We ran PBE+U on Ag$_3$CrNi$_3$O$_8$ (No. 166) and found that its largest spin moment on one atom is 2.810 μB.